First-principles data

[rev-vdW-DF2] Ru(Me-amd)2(CO)2 adsorbed on Ru(0001) precovered with 7.5 O per nm², 1.59 nm² cell, Me-amd: N,N'-dimethylacetamidinate: minimum Ru-Ru bond length between adsorbate and surface = 2.76 angstrom, minimum bond length from adsorbed-species nitrogen to surface ruthenium = 2.13 angstrom, minimum bond length from adsorbed-species hydrogen to surface ruthenium = 1.95 angstrom, minimum bond length from adsorbed-species carbon to surface ruthenium = 2.12 angstrom, longest carbon-nitrogen bond length in the adsorbate = 1.49 angstrom, r_max(C–C), adsorbate-internal bonds = 1.51 angstrom